DFT results

[PET-OMAD-S (machine-learned potential)] MgMoPt₆ (P4/mmm): elastic tensor component C44 = 115.7 GPa, Poisson's ratio (Voigt–Reuss–Hill average) = 0.314, longitudinal wave velocity of the polycrystalline aggregate = 4.481 km/s, aggregate shear-wave velocity VS = 2.333 km/s, Debye temperature from elastic constants = 315.5 K
[DFT-HSE06] CdGaPSe (R3m): average volume per atom = 24 Å³/atom
[TASK] Tl₂Li₃I₅ (C2/m): hole effective mass mh* harmonically averaged over directions = 0.763 m_0
[DFT-HSE06] Sr₃CaSO₃ (Pm3̄m): calculated band gap = 4.1 eV
[DFT-r2SCAN] SrCaAuSb (F4̄3m), -0.75% axial strain in the [100] direction (remark: without LO-TO splitting): top zone-centre optical mode = 152 1/cm
[DFT-r2SCAN] SrMg2Bi2 (I4/mmm), +2% biaxial strain in the (001) plane, other dimensions held: lowest optical phonon frequency at Γ (imaginary shown as negative) = 34.72 1/cm
[HISS+SOC] Zn₇Al (P6̄m2): calculated band gap = 0.0 eV
[DFT (LDA)] SrCdO₂ (R3̄m) (remark: doubtful): hole effective mass mh* harmonically averaged over directions = 0.945 m_0